crystal	system	functional	remark	ΔETS relative to the clean surface (gas-phase reference for both) [eV]
reaction Mo(CH2CHCH2)Cp(CO)2* + O* → Mo(CH2CHCH)Cp(CO)2* + OH* on Mo(110) precovered with 9.1 O per nm²	supercell area of 1.75 nm²	rev-vdW-DF2	this method missed its lab check on clean surfaces' barriers; the layer rearranges into a higher form than its reference, and a lower one may exist; the clean surface's cell may differ in width; it binds differently on the clean surface	2.23
Si3H8_ad → SiH3SiH2_ad + SiH3_ad on Nb-precovered NbSi2(10-12) (Si-term., 16.9 Nb_ad/nm²)	supercell area of 1.53 nm²	r²SCAN+rVV10//rev-vdW-DF2	the same calculation in rev-vdW-DF2 missed its lab check on clean surfaces' barriers; the surface itself rearranges; the layer rearranges into a lower form than its reference; the layer is metastable; only an estimate, as no saddle converged; a reactant or product has no intact minimum; the clean surface's value is doubtful	-1.18
reaction Ti(N(CH3)2)2Cl2* → Ti(N(CH3)2)Cl2* + N(CH3)2* on Si-terminated C54-TiSi2(111) precovered with 7.3 CH3 per nm²	supercell area of 1.36 nm²	r²SCAN+rVV10//rev-vdW-DF2	the same calculation in rev-vdW-DF2 missed its lab check on clean surfaces' barriers; the layer has a lower arrangement that the search missed; the surface itself rearranges; counts from the reactant's rearranged layer; the top may be too high, as its layer is in a higher form than the reactant's; may include a further rebuilding of the surface; a lower path, on which other bonds change too, may exist; it binds differently on the clean surface	4.40
reaction Ir(C2H4)2(acac)* → Ir(C2H4)(acac)* + C2H4* on Ir(111) precovered with 7.4 O per nm²	1.61 nm² cell, acac: acetylacetonate	optB88-vdW//rev-vdW-DF2	the same calculation in rev-vdW-DF2 missed its lab check on clean surfaces' barriers; the clean surface's value is doubtful; it binds differently on the clean surface	1.36
the reaction CH3CH2OH* → CH3CHOH* + H* on Ru(0001) precovered with 1.3 dmpd per nm²	1.59 nm² cell, dmpd: 2,4-dimethylpentadienyl	r²SCAN+rVV10//rev-vdW-DF2	the same calculation in rev-vdW-DF2 missed its lab check on clean surfaces' barriers; the clean surface's cell may differ in width	0.21
reaction Rh(acac)(cod)* → Rh(cod)* + acac* on Rh(211) precovered with 7.9 O per nm²	1.78 nm² cell, acac: acetylacetonate, cod: 1,5-cyclooctadiene	r²SCAN+rVV10//rev-vdW-DF2	the same calculation in rev-vdW-DF2 missed its lab check on clean surfaces' barriers; the clean surface was searched harder than the layer; only an estimate, as no saddle converged; the slab's lower magnetic state isn't used; it binds differently on the clean surface	2.37
the reaction Ni(CH2CHCH2)2* → Ni(CH2CHCH2)* + CH2CHCH2* on Ni/Si-terminated NiSi(111) precovered with 7.8 Ni per nm²	1.16 nm² cell	optB88-vdW//rev-vdW-DF2	the same calculation in rev-vdW-DF2 missed its lab check on clean surfaces' barriers; the barrier may be far too high, as the path may not begin at the reactant's lowest pose; it binds differently on the clean surface	-0.81
reaction Ru(Me-amd)2(CO)2* → Ru(CH3NC(CH3)NCH2)(Me-amd)(CO)2* + H* on Al-terminated RuAl(100) precovered with 1.9 CH3CH(CH2)CH3 per nm²	1.61 nm² cell, Me-amd: N,N'-dimethylacetamidinate	optB88-vdW//rev-vdW-DF2	the same calculation in rev-vdW-DF2 missed its lab check on clean surfaces' barriers; it binds differently on the clean surface	-0.95